Computed values

Formula, Symmetry, System, Theory, Remark, Result, measured
NiPt₅Ge₃Si, "Amm2, #38", "tin at the germanium position (7-fold site), substituted fraction x = 1/9", DFT-PBE, doubtful: it includes the strain energy of another functional's geometry, substitutional energy 0.59 eV, -
SnAgSe₂, "R3̄m, #166", "neutral selenium-on-tin antisite defect, 28-atom supercell, referenced to the pure elements", DFT-PBE, -, formation enthalpy 1.67 eV, -
Cu₂Co, "Fm3̄m, #225", -, DFT-PBE, -, volume 14.1 A^3/atom, -
NbMnP₂, "P3̄m1, #164", -, optB86b-vdW, -, magnetization M 0.48 μ_B/atom, -
Si₂CGe, "P3m1, #156", "gallium at the silicon position (next to 1 Ge and 3 Si), with 25% gallium", DFT (LDA), -, average DOS within approximately ±0.4 eV of the Fermi level 0.184 states/eV per atom, -
MoCrCN, "P6̄m2, #187", "boron at the carbon position, substituted fraction x = 1/8", DFT-r2SCAN, -, substitutional energy 0.29 eV, -
PbHf₂Si, "Pmn2₁, #31", "(1 0 0) surface, thickness t = 5.9 Å", DFT-PBE, -, mean NN distance 2.769 Å; slab thickness d between the centres of the outermost atoms 5.250 Å; minimum atomic pair distance r_min 2.676 Å, -
tetragonal SnO, -, "2D sheet, 2-layer-thick film", DFT (LDA), -, calculated smallest direct gap 2.132 eV, bulk SnO (P4/nmm): smallest direct gap = 2.27 eV
CuW, "P4/mmm, #123", -, DFT-PBE, -, volume 14.1 A^3/atom, -
Cd3ZnSe2Te2, Cm, "(010) surface, 6.6 Å film", HSE06@PBE, -, ionization potential 5.94 eV, -
GaSe, -, 2D sheet, DFT-r2SCAN, -, ionization potential 6.04 eV, -
AlW₃C₂, "P6₃/mmc, #194", "indium at the aluminum position, with 25% indium", DFT (LDA), -, lattice parameter along the a axis 3.042 Å; lattice parameter c 18.50 Å; mean dopant–neighbour distance over the 12 closest atoms 2.997 Å; volumetric strain based on volume per atom 1.392 %, -
TiGeCSi, "P3m1, #156", "neutral carbon vacancy, simulation box of 36 atoms", DFT-PBEsol, -, mean radial shift ⟨Δr⟩ of the defect's first neighbours (negative if inward) 0.012 Å; maximum host-atom displacement 0.305 Å, -
CdMgSSe, "Pmm2, #25", "neutral cadmium vacancy, 32-atom supercell, referenced to the pure elements", DFT-PBEsol, -, formation enthalpy 3.72 eV, -
WMo₃Cr₄N₈, "P3̄m1, #164", -, DFT-PBE, doubtful: the cell and its end members may not have kept one structure, ΔH_mix relative to CrMoN₂ (P3̄m1) and CrWN₂ (P3̄m1) -2.073 meV per atom, -
omeiite (OsAs2), Pnnm, "Co substituting for Os, under +0.5% of biaxial strain in the (010) plane, 1 in 8", DFT-PBEsol, -, calculated energy separation between the highest filled and lowest empty states 0.000 eV, -
GeBi₂Te₄, "R3m, #160", -, DFT (LDA), doubtful: the gap is so narrow that the bands may be inverted, directionally averaged hole effective mass (harmonic mean) 0.192 m₀, -
Bi₂Ag₂K₃Cs, "Pm, #6", -, PET-OMat-S (machine-learned potential), -, formation energy per atom -0.32 eV/atom, -
MoWTe₄, "Cm, #8", -, PBE+D3(BJ), doubtful, ε∞ (isotropic average) 17.48; directionally averaged long-wavelength refractive index 4.180, -
MoBaO₃, "Cmmm, #65", "scandium at the molybdenum position, 25% Sc-doped, at a (110) biaxial strain of +2% (ordered structure's axes)", DFT-PBEsol, -, lattice parameter along the a axis 5.644 Å; unit-cell parameter b 5.786 Å; lattice parameter c 4.091 Å; mean dopant–neighbour distance over the 6 closest atoms 2.091 Å; volumetric strain based on volume per atom 1.256 %, -
NiPtFe, "P3m1, #156", "(112̄0) surface, thickness t = 4.0 Å", DFT (LDA), doubtful: it includes the strain energy of another functional's geometry, surface formation energy 2.90 J m-2, -
Mg₄SSeTe₂, "Pm, #6", "bismuth at the selenium position, substituted fraction x = 1/4", DFT-PBE, -, substitutional energy 3.18 eV, -
Sn2GeSi, C2/m, "(001) surface, 15.0 Å film, hydrogen-capped", PBE+D3, -, calculated bandgap 0.23 eV, -
TiMo, "Pm3̄m, #221", -, WC, -, calculated bandgap 0.00 eV, -